First-principles data

When BiB$_{3}$S$_{6}$ (space group P$\bar{6}$c2) is calculated with r²SCAN, of the electrons alone, at long wavelengths, the double refraction is 0.141 and the RI is 2.391.
When K3Au3As2 (space group R-3m) is calculated with r²SCAN, of the electrons alone, at long wavelengths, the double refraction is 0.688 and the RI is 2.958.